Computed values

Task: estimate the DD-PBE0 on HSE06 geometries result for titanium on the hafnium site complexed with indium on the hafnium site in monoclinic hafnium(IV) oxide (charge 0, spin 1/2, about C1 symmetry, nucleus: Hf with 7 O at 2.04 to 2.21 Å, 2.21 Å from the atom with the most spin) (remark: hardly checked against measurements for such a metal; a lower, rearranged state exists; the isotropic part lacks core polarization).
Answer: ¹⁷⁷Hf isotropic hyperfine parameter a$_{iso}$ -14.8 MHz and ¹⁷⁷Hf dipolar HFC A$_{dip}$ (A∥ = A$_{iso}$ + 2A_dip) -0.64 MHz